Calculated properties

formula & symmetry & functional & a-axis lattice constant [Å] & unit-cell edge length b [Å] & unit cell dimension c [Å] & D$_{calc}$ [g/cm³] & ⟨d$_{NN}$⟩ [Å] & cell angle beta (conventional cell) [deg] \\
\hline
N2SI2 & P21/c & r2SCAN+D3(BJ) & 5.746 & 12.46 & 8.090 & 3.671 & 1.755 & 101.3 \\